cinnabar (mercury sulfide) (P3221) by rVV10 -> formation energy from the elements -0.19 eV atom⁻¹ [measured: formation enthalpy -0.302 eV/atom (α (cinnabar), 298 K)]